DFT results

Task: estimate the r2SCAN meta-GGA result for the strontium lanthanum tin oxide SrLa₂SnO₆ (R3).
Answer: ratio of bulk to shear moduli (K/G) 2.30, compressional wave velocity 5.22 km s⁻¹, vt 2.74 km s⁻¹, average elastic wave velocity vm 3.06 km s⁻¹, Debye temperature (ΘD) 364 K and κph,min 0.95 W/(m K)

Task: estimate the r2SCAN meta-GGA result for the platinum scandium oxide PtSc₆O₁₂ (R-3).
Answer: Bader partial charge averaged over Pt sites 2.01 e, Bader partial charge averaged over Sc sites 2.11 e and Bader partial charge averaged over O sites -1.22 e

Q: What does r2SCAN+rVV10 shifted to the HSE06 gap give for CsK2TlBr4 (P2/m)?
A: The principal refractive index at 589 nm (axis close to the bc-plane normal) is 1.79, the nb(589 nm) is 1.79 and the refractive index at 589 nm at 9° to the c axis is 1.81.

Task: estimate the r2SCAN meta-GGA result for the barium chromium sulfide BaCrS₂ (P4/nmm).
Answer: average volume per atom 24 Å^3/atom

Task: estimate the r2SCAN+rVV10 result for Na3BaEu2BiSb2 (Amm2).
Answer: effective hole mass parallel to a 20 m_e and hole effective mass along [001] 47 m_e

Q: What does r2SCAN meta-GGA give for the Ba-Cu-Al compound BaCu₅Al₂ (Immm)?
A: The volume-normalized absorption cross section of a small nanosphere in water (400–700 nm) is 26 μm²/μm³ and the volume-normalized absorption cross section of a small nanosphere in water (700–1350 nm) is 2.7 μm²/μm³.

Q: What does r2SCAN+U give for the calcium cobalt platinum oxide Ca₂CoPtO₆ (P-1)?
A: The modulus of rigidity (G) is 50.7 GPa, the E is 138 GPa, the Poisson coefficient is 0.36, the density is 6.28 g/cc, the bulk modulus is 163 GPa and the Ranganathan–Ostoja-Starzewski anisotropy index is 0.88.

Task: estimate the r2SCAN meta-GGA result for the calcium iridium boride Ca₂IrB₁₀ (Pbam).
Answer: optical reflectivity R at 450 nm 32 %, optical reflectivity R at 550 nm 38 %, optical reflectivity R at 633 nm 34 % and optical reflectivity R at 650 nm 33 %

Q: What does r2SCAN meta-GGA give for the cesium barium niobium oxide Cs₂BaNb₂O₇ (C2/m)?
A: The average QTAIM atomic volume of Cs is 32.1 Å³, the average QTAIM atomic volume of Ba is 21.0 Å³, the average QTAIM atomic volume of Nb is 9.2 Å³ and the average QTAIM atomic volume of O is 13.8 Å³.

Q: What does r2SCAN+rVV10 shifted to the HSE06 gap give for C₁₂H₁₀Cl₂NNaO₅ (P-1)?
A: The computed absorption edge offset above Eg is 0.93 eV, the direct absorption onset at α = 10 μm⁻¹ is 3.17 eV, the α_dir(589 nm) is 0.00 per μm and the maximum theoretical PV efficiency for a 0.5-micrometer-thick absorber (direct absorption only) is 4.5 %.

Q: What does r2SCAN meta-GGA give for Ta5NbRu4 (C2/m)?
A: The Im ε_inter at ħω = 0.5 eV is 83, the Im ε_inter at ħω = 0.75 eV is 46, the Im ε_inter at ħω = 1 eV is 41, the Im ε_inter at ħω = 1.25 eV is 41, the Im ε_inter at ħω = 1.5 eV is 39 and the Im ε_inter at ħω = 2 eV is 32.

Q: What does r2SCAN meta-GGA give for K2CaCeF8 (I-4m2)?
A: The E_f is -3.8 eV atom⁻¹.

Q: What does r2SCAN meta-GGA give for the Sc-Ni-Zn compound Sc₄NiZn₃ (P4/mmm)?
A: The density of states at the Fermi energy is 0.72 per eV per atom.

Q: What does r2SCAN meta-GGA give for SrZnOS (P2₁2₁2₁)?
A: The shortest Zn–O bond length is 1.94 angstrom, the shortest Zn–S bond length is 2.33 angstrom and the shortest Sr–O bond length is 2.44 angstrom.

Task: estimate the r2SCAN meta-GGA result for the barium silver protactinium oxide BaAg₂Pa₂O₇ (Immm).
Answer: ΔE_hull 68 meV/atom, cohesive energy Ec 6.18 eV atom⁻¹, density 7.68 g/cc and formation enthalpy with spin-orbit coupling -2.829 eV atom⁻¹

Q: What does r2SCAN meta-GGA give for the Y-Mn-Co compound Y₃MnCo₈ (R3m)?
A: The plasma frequency ωp is 2.85 eV, the square root of the mean-square Fermi velocity is 2.44 ×10⁵ m/s, the λ × ρ0 is 17.8 ×10⁻¹⁶ Ω m², the smallest intraband plasma frequency is 2.39 eV, the maximum plasma energy ħω_p is 3.06 eV and the best-axis ρλ is 15.4 ×10⁻¹⁶ Ω m².